Calculated properties

Formula	Case	Functional	Remark	Result
reaction Ni(Me-amd)2* + H* → Ni(Me-amd)* + HMe-amd* on Ni(111)	HMe-amd: N,N'-dimethylacetamidine, Me-amd: N,N'-dimethylacetamidinate	r2SCAN+rVV10//rev-vdW-DF2	the same calculation in rev-vdW-DF2 missed its lab check; its magnetic state may differ from rev-vdW-DF2's; the saddle is only one stage's, and another may be higher; DFT didn't follow the whole path	E_a relative to separately adsorbed reactants 1.59 eV
reaction Ru(cymene)(chd)* + O* → Ru(cyclo[C(C(CH3)2)CHCHC(CH3)CHCH])(chd)* + OH* on Ru(0001) precovered with 7.5 O per nm²	1.59 nm² cell, chd: 1,3-cyclohexadiene, cymene: p-cymene	optB88-vdW//rev-vdW-DF2	the same calculation in rev-vdW-DF2 missed its lab check on clean surfaces' barriers; includes a transfer of charge that depends on the cell, and is probably overstated	E_a relative to separately adsorbed reactants 0.90 eV
reaction HfCp2Cl2* + SiI3* → HfCp2Cl* + SiClI3* on Si-terminated HfSi(210) (axes b < c < a)	-	RPBE//rev-vdW-DF2	an adsorbate has partly split; only an estimate, as no saddle converged	E_a relative to separately adsorbed reactants 1.71 eV
the reaction Ir(EtCp)(chd)* + O* → Ir(chd)* + cyclo[C(CH2CH3)(O)CHCHCHCH]* on Ir(100)	chd: 1,3-cyclohexadiene	RPBE//rev-vdW-DF2	an adsorbed state has a lower form, perhaps behind a barrier; DFT didn't follow the whole path	E_a relative to separately adsorbed reactants 0.67 eV
the reaction CHCHCCH* + O* → CHCCHC* + OH* on Rh(100)	-	rev-vdW-DF2	this method missed its lab check	E_a relative to separately adsorbed reactants 1.19 eV
conversion of Ti(CH3)Cl3* + Si* to Ti(CH3)Cl2* + SiCl* over Ti5Si3(0001) with a mixed Si–Ti termination	-	optB88-vdW//rev-vdW-DF2	the same calculation in rev-vdW-DF2 missed its lab check; the program warned about an electronic state; the barrier may be too low, as DFT didn't follow the whole path	E_a relative to separately adsorbed reactants 0.85 eV
Hf(NH)I2* + H* → Hf(NH)I* + HI* on HfN(100) (Hf/N termination)	-	rev-vdW-DF2	this method missed its lab check; a lower minimum lies just before the saddle; the saddle is mainly another motion than the bond's breaking; a reactant or product has no intact minimum	E_a relative to separately adsorbed reactants 2.92 eV
reaction Al(CH3CH(CH2)CH3)3I* + Cu* → Al(CH3CH(CH2)CH3)2I* + Cu(CH3CH(CH2)CH3)* on Al/Cu-terminated η2-CuAl(001) (axes b < c < a)	-	r2SCAN+rVV10//rev-vdW-DF2	the same calculation in rev-vdW-DF2 missed its lab check; DFT didn't follow the whole path	E_a relative to separately adsorbed reactants 0.36 eV
the reaction Pt(CH3)3(Cp)* + H* → Pt(CH3)2(Cp)* + CH4* on Si-terminated PtSi(011) (axes b < a < c) precovered with 2.5 H per nm²	1.58 nm² cell	r2SCAN+rVV10//rev-vdW-DF2	the same calculation in rev-vdW-DF2 missed its lab check on clean surfaces' barriers	E_a relative to separately adsorbed reactants 1.13 eV; ΔΔE_TS (covered − clean, each vs. gas phase) 0.07 eV
the reaction SiCl* + H* → HCl* + Si* on Co/Si-terminated CoSi2(110)	-	RPBE//rev-vdW-DF2	-	E_a relative to separately adsorbed reactants 1.91 eV